At the DFT (PBEsol) level, Al<sub>4</sub>In<sub>2</sub>As<sub>5</sub>P (Cm, #8) (remark: doubtful: it includes the strain energy of another functional's geometry) shows an enthalpy of mixing ΔH<sub>mix</sub> from the Cm end members In<sub>6</sub>As<sub>5</sub>P and Al<sub>6</sub>As<sub>5</sub>P of 3.422 meV/atom.